Ag4Ni5 (C2/m) was studied in EAM (force field), where its elastic Debye temperature equals 259.6 K.